TaZnAl in P4/nmm, tetragonal by r2SCAN → room-temperature resistivity 21 uOhm cm